Calculated properties

Formula  Space group  Case  Functional  Remark  Result
Ga3AlP4  P-43m  S substitutional on P (SP), ordered alloy, chemical potentials referenced to the elemental phases  HSE06  not checked against measurements  defect formation energy at mid-gap -0.20 eV; ground-state defect charge for E_F − E_V = E_g/2 1 e; formation energy E_f of the defect with charge +1 for a Fermi level at the top of the valence band -1.35 eV
B1 PbS  -  Al at an interstitial site (Al_i), using elemental reference phases for the atomic chemical potentials  HSE06  a lower state may be missing; not checked against measurements  defect formation energy at mid-gap -0.26 eV; ground-state defect charge for E_F − E_V = E_g/2 3 e; formation energy E_f of the defect with charge +3 for a Fermi level at the top of the valence band -1.46 eV
tetragonal PbTiO3  P4mm  Ir on Pb's site, with the pure elements as reservoirs  HSE06  a hybrid suits this metal reservoir poorly; not checked against measurements  defect formation energy at mid-gap 3.06 eV; ground-state defect charge for E_F − E_V = E_g/2 -1 e; formation energy E_f of the defect with charge +3 for a Fermi level at the top of the valence band 1.32 eV; formation energy E_f of the defect with charge +2 for a Fermi level at the top of the valence band 1.42 eV; formation energy E_f of the defect with charge +1 for a Fermi level at the top of the valence band 2.10 eV; formation energy E_f of the defect with charge 0 for a Fermi level at the top of the valence band 3.19 eV
zinc-blende ZnS  F-43m  interstitial Mg, with the pure elements as reservoirs  HSE06  a lower state may be missing; not checked against measurements  defect formation energy at mid-gap 0.87 eV; ground-state defect charge for E_F − E_V = E_g/2 2 e; formation energy E_f of the defect with charge +2 for a Fermi level at the top of the valence band -2.50 eV